Simulation summary

Within HSE06 hybrid DFT, an Ir dopant on a Mo site in hexagonal MoTe2 (1 in every 8 substituted) (remark: doubtful: it includes the strain energy of another functional's geometry) is found to have a ΔE_sub of 1.44 eV.
Within DFT (PBEsol), an As dopant on a Sn site (12-fold site) in Sn2Mn3Se2 in R-3m (1 in every 8 substituted) is found to have a ΔE_sub of 0.59 eV.